- intermediate for Cd-Te bond breaking in aqueous H3PO4 etching of CdTe (cluster model Cd(OH)(H2O)2-TeH), 3 further explicit waters, etchant at 1 mol/L, a path on which the metal first binds the new group; at this point: with the bond whole and a new group other than water on the metal: ωB97M-V/SMD//B3LYP-D4 Cd-Te Wiberg bond order (bond to the leaving group) 0.55, partial charge on the central Cd from IAO population analysis 1.40 e, leaving-tellurium IAO charge -0.59 e